Computed values

formula; space group; system; theory; remark; result
(001)-oriented Ga38As33 surface; P-4m2, #115; -; RPBE; relaxed again to a volume 9% larger than its try's; Ead of H using RPBE -0.64 eV
Ba4CaZnSe2O12; R-3m, #166; -; r2SCAN; -; "modulus of rigidity (G) 64 GPa; elastic modulus (E) 165 GPa"
CaMgCo2Si2; P4/nmm, #129; -; r²SCAN+rVV10; -; formation energy from the elements -0.4 eV per atom
Ta4SiS8; P6_3/mmc, #194; -; r2SCAN; -; atomic volume 18 Å3/atom
Li4Cu2AsP; Pmn21; -; DD-r²SCANH with spin-orbit coupling; -; theoretical band-gap energy 1.1 eV
(001)-oriented Zr5CN4 surface; I4/m, #87; -; r2SCAN; -; workfunction 2.3 eV
Zn2OSe; I-42d, #122; -; r2SCAN; -; "mass per unit volume 5.71 g/cm³; decomposition energy ΔEd (compound minus competing phases) 102 meV per atom; atomisation energy per atom 3.22 eV per atom"
SrZrGeO5; C2/c; -; r2SCAN; -; formation energy from the elements -3.0 eV per atom
LaPd4As2; P4_2/mnm, #136; -; r2SCAN; -; "hydrogen adsorption energy calculated with the r²SCAN functional -0.41 eV; DFT-r2SCAN CO adsorption energy -1.58 eV; difference in adsorption energy (H minus CO) at the r2SCAN level 1.17 eV"
CdSiAs2 (cadmium silicon diarsenide); P-4m2, #115; -; r²SCAN+rVV10; -; atomic volume 24 Å3/atom
ScSbO2; R-3m, #166; element: Sb; r²SCAN, calibrated; -; antimony-121 chemical isomer shift -5.89 mm/s
(CO2)(TeF6); R-3, #148; (10-14)-oriented surface; r²SCAN+rVV10; -; VBM depth below vacuum 9.4 eV